Task: estimate the AMSET without the carriers' screening of phonons (r2SCAN's bands fitted to HSE06's, with spin-orbit coupling) result for LaRuH$_5$ (space group Immm, orthorhombic).
Answer: mobility with 10¹⁹ holes per cm³ at 300 K by AMSET 18 cm²/(V s), rate at which polar phonons scatter holes in the pure crystal at 300 K 93.8 per ps and share of polar phonons in the pure crystal's scattering of holes at 300 K 98 %